crystal  symmetry  system  method  average distance between Mg and its 4 nearest neighbours [Å]
InMgSiN3  Cc  -  r2SCAN meta-GGA  2.092
Mg2Zn2SSe2Te  Fmm2  1 + 1 superlattice  DFT (PBE)  2.603